Ti8Ni2AgPd (space group I4/mmm) by HSE03 => near-Fermi-level density of states (DOS, window half-width ≈ 0.4 eV) 0.564 states/eV per atom